HSE predicts that C on O's site next to Ga on Zr's site in monoclinic ZrO2 in P21/c (charge +2, spin 1/2, on the O site with 3 Zr at a mean 2.09 Å, about C1 symmetry, nucleus: Zr with 6 O at 2.02 to 2.28 Å and 1 C at 2.68 Å, 2.68 Å from the atom with the most spin) has an atomic f spin population ρf (PAW sphere) of 0.001 electrons. HSE gives the (H_{i}–Sr_{Hf}) defect complex in hafnium zirconium oxide HfZrO4 in Pc (polar orthorhombic phase, Hf and Zr in alternate (001) planes, charge 0, spin 1/2, about C1 symmetry, nucleus: Sr with 8 O at 2.30 to 3.03 Å and 1 H at 2.81 Å, part of the defect, 2.32 Å from the atom with the most spin) (remark: this charge is never the stable one) an atomic f spin population ρf (PAW sphere) of 0.003 electrons.